With HSE06, we obtain for an Al–Si defect pair (Al_Hf–Si_Hf) in HfO4Zr (Pc) (polar orthorhombic phase, Hf and Zr in alternate (001) planes, charge 0, spin 1/2, about C1 symmetry, nucleus: Zr with 7 O at 2.05 to 2.32 Å, 3.44 Å from the atom with the most spin) (remark: a lower, rearranged state exists; the isotropic part is numerically unsure by about 3 MHz; the isotropic part lacks core polarization) a smallest-magnitude principal value of the ⁹¹Zr hyperfine tensor of 2.90 MHz, a zirconium-91 principal hyperfine coupling (intermediate in magnitude) of 3.75 MHz and an A(⁹¹Zr) principal value (largest in magnitude) of 4.14 MHz. With ωB97M-V//r²SCAN+rVV10, we obtain for the etch step (*N)2(*NH)SiF + HF(g) + HF(g) → (*N)2SiF2···*NH2 + HF(g) (HF adding across the Si-N back bond (to *NH), with a second HF as the proton's relay) on (0001) surface of β-Si3N4 with 6.0 NH2 nm⁻² and 6.0 NH nm⁻² (1.50 nm² surface cell) (remark: r2SCAN+rVV10 missed its lab check on barriers; a higher saddle may lie on the way) an E_a from the adsorbed state of 1.08 eV, a saddle-point energy relative to the separated reactants of -0.37 eV, a reverse barrier from the adsorbed products of 0.11 eV and an overall energy barrier, desorption included (largest energy rise from any state to any later state) of 1.66 eV.